{"compound": "HfO₆Pb₂Zr", "space_group": "Pmm2", "system": "-0.8% uniaxial strain along [001]", "method": "GGA-PBE", "remark": "doubtful", "directionally averaged hole effective mass (harmonic mean) [m_e]": 0.613}
{"compound": "CuGaO₂", "space_group": "P4mm", "method": "DFT-LDA", "lowest optical phonon frequency at Γ (imaginary shown as negative) [cm-1]": 103.0}